| crystal | space group | functional | remark | maximum zone-center phonon frequency (no LO-TO splitting) [cm⁻¹] |
|---|---|---|---|---|
| LiIn5 intermetallic | P4/mmm | GGA-PBEsol | without LO-TO splitting | 270 |